DFT results

Within r2SCAN+rVV10, the reaction SnH2* → Sn* + H2(g) (elimination from an adsorbed fragment; the group's H leaves with one of its own H atoms) bridging the two atoms of one dimer (Ge and Ge) on Ge-terminated Si(001)-(2×1), clean apart from the reaction site, with Ge as the top atomic layer (2.36 nm² cell) (remark: not checked against measurements; the surface rearranged as it relaxed) is found to have a reaction energy ΔEr to the isolated products of -0.06 eV, a reaction energy ΔE before by-product desorption, products adsorbed of -0.14 eV and an energy required to desorb the gaseous product of 0.08 eV.

planar-constrained hexagonal h-Al0.67Sc0.33N doped with Si on 18.8% of cation sites and charge-balanced by 6.25% cation vacancies (stress-free, one quasi-random Al20Sc16Si9N48 cell) was studied in r²SCAN (remark: not checked against measurements), where its lattice parameter a equals 3.389 Å and its unit-cell parameter c equals 4.328 Å.

the reaction C2H4* → 2 CH2* on Al-terminated RuAl(100) was studied in r2SCAN+rVV10//rev-vdW-DF2 (remark: the same calculation in rev-vdW-DF2 missed its lab check), where its reaction barrier measured from the adsorbed reactant equals 2.28 eV and its apparent activation barrier, referenced to the gas-phase reactant equals 1.46 eV.

the gas-phase dissociative electron attachment e⁻ + MeOH → CH2OH + H⁻ (parent molecule: methanol) was studied in r2SCAN-D4//ωB97X-D3(BJ) (remark: not checked against measurements), where its thermochemical threshold at 0 K equals 3.17 eV.

Within HSE06, iridium at an interstitial site in elemental silicon (Si) (charge 0, spin 1/2, about Cs symmetry, nucleus: Si with 4 Si at 2.35 to 2.36 Å, 8.12 Å from the atom with the most spin, mean of 2 alike) is found to have a Voronoi spin population of the atom of 0.011 electrons, a s contribution to the site's PAW-sphere spin magnetisation of 0.001 electrons and an atomic p spin population ρp (PAW sphere) of 0.004 electrons.

Within rev-vdW-DF2, As in place of one Si atom 1.9 Å below the Si-terminated PtSi(011) surface (axes b < a < c) (remark: this method missed its lab check on pure metals; metastable, as the impurity lies lower away from the site) is found to have a formation energy of substitutional As at the Si site relative to AsH3(g) − 3/2 H2(g) and Si(s) of 0.22 eV and a segregation energy ΔE_seg referenced to a like site 5.1 Å beneath the surface (negative values favour this site) of -0.11 eV.

The Ni_Cu + O_i defect complex in copper (Cu) (space group Fm-3m, #225) (108-site supercell, 4.03 Å apart, sharing 1 host neighbour, O beside 6 Cu) was studied in r²SCAN, where its atomic magnetic moment of nickel equals 0.00 Bohr magnetons and its atomic magnetic moment of oxygen equals 0.00 Bohr magnetons.

Pd2Be (space group I4/mmm) was studied in r2SCAN + SOC (remark: not checked against measurements), where its squared Drude plasma frequency (ħω_p)² along a equals 53.7 eV² and its squared Drude plasma frequency (ħω_p)² along c equals 42.8 eV².

Within RPBE//rev-vdW-DF2, divanadium phosphide (V2P) (space group Pnma, #62) (remark: not checked against measurements) is found to have an E_f (from solid V and black phosphorus) of -0.8 eV per atom.

An O atom (bonded to 1 In, 1 Ga and 2 Zn at 1.90 to 2.28 Å) in amorphous InGaZnO_x (In/Ga/Zn molar ratio 2/1/1) (defect-free, quenched sample 5) was studied in LAK on r2SCAN geometries (remark: such values missed their lab check; a learned potential made the glass), where its C_Q(¹⁷O) equals -1.91 MHz.

A vacancy of O next to a vacancy of Si in Si2N2O (space group Cmc21) (charge 0, spin 1, about C1 symmetry, nucleus: N with 2 Si at 1.65 to 1.66 Å, 3.04 Å from the atom with the most spin) was studied in HSE06 (remark: the ground state is unsure), where its smallest-magnitude principal value of the ¹⁴N hyperfine tensor equals 22.4 MHz, its ¹⁴N principal hyperfine coupling constant (middle by magnitude) equals 22.5 MHz, its largest-magnitude principal value of the ¹⁴N hyperfine tensor equals 36.9 MHz and its core-polarization contribution to the ¹⁴N isotropic hyperfine coupling constant equals -4.52 MHz.

Within r2SCAN-D4/SMD//B3LYP-D4 with no outer waters, the aqueous conversion of [Sn(C2H4NO2)(OH)3(H2O)] (distorted octahedral, singlet, ligand bound by 1 amine N and 1 carboxyl O) to [Sn(C2H4NO2)(OH)3] (trigonal bipyramidal, singlet, ligand bound by 1 amine N and 1 carboxyl O) (balanced by liquid water; ligand, in any protonation state: glycinate) (remark: not checked against measurements) is found to have a standard Gibbs energy change (ΔG°, 25 °C) of 21.1 kJ/mol.